Simulation summary

We ran HSE on monoclinic FeAsTe (space group P21/c, monoclinic) and found that its calculated bandgap is 1.65 eV.
When orthorhombic Ba2MgBi2 (100) (space group Cmc21, orthorhombic) (5.0 Å thin film) is calculated with HSEsol, the calculated bandgap is 1.41 eV.
We ran HSE on monoclinic ordered Hf0.25Zr0.75PdGe (space group Pm, monoclinic) and found that its calculated bandgap is 0.00 eV.
We ran HSE on triclinic Hf2ZrSnSeS7 (space group P1, triclinic) and found that its calculated bandgap is 0.65 eV.